DFT results

## SiH2F adsorbed on W(110)
rev-vdW-DF2 results
shortest Si-W distance (adsorbate Si, surface W): 2.48 Å
shortest H-W distance (adsorbate H, surface W): 1.83 Å
F-Si bond length of the adsorbed species: 1.61 Å
largest Si-H bond length inside the adsorbate: 1.78 Å